MnMgSe2 (No. 160) by DFT (PBE) (remark: not the ground state) -> CBM effective mass 2.93 m_e
SnSi5C6 (No. 156) by SevenNet-0 (machine-learned potential) -> formation energy from the elements -0.01 eV atom⁻¹
Zn3S2Se (No. 156), P3m1 configuration, 17% heteroatomic pairs by DFT (r2SCAN) -> formation energy from the elements -0.92 eV atom⁻¹
VCrIrB2 (No. 63) by DFT (PBE) -> maximum local spin moment 1.460 μ_B
ordered In0.25Ga0.25Sc0.5N (No. 111), cell parameters taken from InGaAl2N4 by DFT (PBE) -> mean nearest-neighbour distance 1.944 Å, avg. NN distance at the Sc site (4 neighbors) 2.001 Å
Ca4CBr4 (I4/mmm) by SCAN -> calculated E_gap 0.46 eV
Mn2CuAl (No. 47) by MACE-MPA-0 (machine-learned potential) -> formation energy from the elements -0.07 eV atom⁻¹
NaLaHf2O6 (No. 121) by mBJ -> hole effective mass (harmonic mean over directions) 1.642 m_e
ZrMoP (No. 189), (0001)-plane biaxial strain: -0.8% by DFT (PBEsol) -> lattice parameter a 6.826 Å, c 3.438 Å, mass per unit volume 7.832 g/cm^3, mean nearest-neighbour distance 2.556 Å, shortest bond length from Zr to its first coordination sphere 2.694 Å, longest Zr–X distance (X = first-shell neighbor) 2.967 Å
CoAg (No. 166) by rSCAN -> net magnetization 0.93 μB per atom
ZnSnO2 (Pm) by rev-vdW-DF2 -> mean atomic volume 15.3 Å³ per atom
TaMoTe4, free-standing 2D crystal by DFT (PBEsol) -> electronic DOS in a window of about ±0.2 eV centered on the Fermi energy 0.329 states/eV per atom
MnGa2SiO6 (No. 187) by SevenNet-0 (machine-learned potential) -> mean atomic volume 11.3 Å³ per atom
titanium orthosilicate (No. 5) by DFT (PBEsol) (remark: doubtful) -> CBM effective mass 6.15 m_e
Rb4SeS4 (No. 215), sheared by +1.5% between the [110] and [001] axes by DFT (PBE) -> mean nearest-neighbour distance 2.834 Å, shortest bond length from Se to its first coordination sphere 2.427 Å, longest Se–X distance (X = first-shell neighbor) 2.437 Å
TaSbO5 (No. 107) by PET-OMat-S (machine-learned potential) (remark: without LO-TO splitting) -> ω_max(Γ) 986 cm^-1